We ran r²SCAN on Rh6B2P in C2/m and found that its Rh-4d N(E_F) per eV per Rh atom is 0.48, its B-2p N(E_F) per eV per B atom is 0.063 and its P-3p N(E_F) per eV per P atom is 0.078.